Simulation summary

Calculations on a surface Zr atom (bonded to 6 O, and to N of the adsorbate; 0.8 Å below the adsorbate-free surface's top heavy atom) beside reacted Ta(NtBu)(NEt2)3 (split into C12H29N3Ta (on O and Zr) and C4H10N (on Zr)) on clean m-ZrO₂(1̄11) (θ = 0.56 nm⁻²) with r2SCAN ΔSCF on r2SCAN+rVV10 geometries (remark: its lab check passed, but had no case like this; other products may be lower; less sure for a transition metal in a compound) yield a Zr 3d5/2 relative binding energy (substrate line set to zero) of 0.14 eV, a Zr 3d5/2 initial-state shift vs. the substrate line of 0.28 eV and a final-state contribution to the Zr 3d5/2 core-level shift relative to the substrate peak of -0.14 eV.